DFT results

Calculations on the elementary step *SiH2I2 → *SiH2I + *I on Si-terminated C54-TiSi2(111) in the presence of 3.7 preadsorbed N(CH3)2 per nm² (supercell area of 1.36 nm²) with harmonic transition-state theory on RPBE//rev-vdW-DF2 (remark: it may split as it lands; the layer rearranges into a higher form than its reference, and a lower one may exist; the reactant is unbound in this method, so this means little) yield a log10 k_fwd (s⁻¹) at 200 °C of -4.0, a log10 k_fwd (s⁻¹) at 300 °C of -1.1 and a log10 k_fwd (s⁻¹) at 400 °C of 0.9.
Calculations on the reaction Ru(dmbd)(CO)3* → Ru(dmbd)(CO)2* + CO* on Al-terminated RuAl(100) precovered with 6.2 CH3 per nm² (1.61 nm² cell, dmbd: 2,3-dimethylbutadiene) with harmonic transition-state theory on optB88-vdW//rev-vdW-DF2 (remark: the same calculation in rev-vdW-DF2 missed its lab check on clean surfaces' barriers; the barrier may be too high, as the path starts above the reactants' lowest state; a lower path may have been missed; DFT didn't follow the whole path; may be too fast, as any rise to the separated fragments isn't counted) yield a log10 k_fwd (s⁻¹) at 200 °C of -2.6, a log10 k_fwd (s⁻¹) at 300 °C of -0.2, a log10 k_fwd (s⁻¹) at 400 °C of 1.5 and a log10(reaction probability per collision from the gas) at 300 °C, site blocking by the layer ignored of -11.3.
With harmonic transition-state theory on r²SCAN+rVV10//rev-vdW-DF2, we obtain for cyclo[C(CH(CH2)(CH3))CHCHC(CH3)CHCH]* + O* → cyclo[C(C(CH2)(CH3))CHCHC(CH3)CHCH]* + OH* on Ru(10-15) (remark: the same calculation in rev-vdW-DF2 missed its lab check on barriers; a lower path, on which other bonds change too, may exist) a log10 of the forward rate constant in s⁻¹ at 200 °C, per site at unit coverages of -3.4, a log10 of the forward rate constant in s⁻¹ at 300 °C, per site at unit coverages of -0.6, a log10 of the forward rate constant in s⁻¹ at 400 °C, per site at unit coverages of 1.4 and a log10 of the reverse rate constant in s⁻¹ at 300 °C, per site at unit coverages of -3.7.
Calculations on the reaction Si2H6* → SiH3SiH2* + H* on Si-terminated tetragonal MoSi2(112) precovered with 16.9 F per nm² (1.24 nm² cell) with harmonic transition-state theory on optB88-vdW//rev-vdW-DF2 (remark: the same calculation in rev-vdW-DF2 missed its lab check on clean surfaces' barriers; the surface itself rearranges; the layer has a lower arrangement that the search missed; the layer rearranges into a higher form than its reference, and a lower one may exist; may include a further rebuilding of the surface) yield a log10 k_fwd (s⁻¹) at 200 °C of -2.0, a log10 k_fwd (s⁻¹) at 300 °C of 0.3 and a log10 k_fwd (s⁻¹) at 400 °C of 1.9.
With harmonic transition-state theory on RPBE//rev-vdW-DF2, we obtain for decomposition of adsorbed SiBrCH3 to adsorbed CH3 and adsorbed SiBr on the W(110) surface (remark: the path may rise further; only an estimate, as no saddle converged) a log10 k_fwd (s⁻¹) at 200 °C of 11.9, a log10 k_fwd (s⁻¹) at 300 °C of 12.2, a log10 k_fwd (s⁻¹) at 400 °C of 12.4 and a log10 of the reverse rate constant in s⁻¹ at 300 °C, per site at unit coverages of -16.5.
With harmonic transition-state theory on optB88-vdW//rev-vdW-DF2, we obtain for the elementary step Al(CH3)3* → Al(CH3)2* + CH3* over the Al termination of Al3Ta(110) in the presence of preadsorbed fluorine (15.1 atoms/nm²) (supercell area of 1.4 nm²) (remark: the same calculation in rev-vdW-DF2 missed its lab check on clean surfaces' barriers; the surface itself rearranges; the layer rearranges into a lower form than its reference; the layer has a lower arrangement that the search missed; counts from the reactant's rearranged layer; the top may be too high, as its layer is in a higher form than the reactant's; the search may have missed a lower arrangement of the layer; may include a further rebuilding of the surface; the path may rise further; only an estimate, as no saddle converged; may be too fast, as any rise to the separated fragments isn't counted) a log10 k_fwd (s⁻¹) at 200 °C of 4.0, a log10 k_fwd (s⁻¹) at 300 °C of 5.6 and a log10 k_fwd (s⁻¹) at 400 °C of 6.6.
Calculations on AlCpCl2(ads) → AlCl2(ads) + C5H5(ads) on Al/Ir-terminated IrAl (110) with harmonic transition-state theory on r²SCAN+rVV10//rev-vdW-DF2 (remark: the same calculation in rev-vdW-DF2 missed its lab check on barriers; an adsorbate's ring lies on the surface, and has nearly left its metal) yield a log10 k_fwd (s⁻¹) at 200 °C of 3.6, a log10 k_fwd (s⁻¹) at 300 °C of 5.6 and a log10 k_fwd (s⁻¹) at 400 °C of 6.9.
With harmonic transition-state theory on r²SCAN+rVV10//rev-vdW-DF2, we obtain for the decomposition of Si2H6* to SiH3SiH2* + H* over silicon-terminated NbSi2(10-12) with preadsorbed iodine (5.2 atoms/nm²) (supercell area of 1.53 nm²) (remark: the same calculation in rev-vdW-DF2 missed its lab check on clean surfaces' barriers; the surface itself rearranges; an adsorbed state may be short-lived; the layer rearranges into a higher form than its reference, and a lower one may exist; no saddle, as the path falls straight to the products) a log10 k_fwd (s⁻¹) at 200 °C of 11.6, a log10 k_fwd (s⁻¹) at 300 °C of 11.4 and a log10 k_fwd (s⁻¹) at 400 °C of 11.3.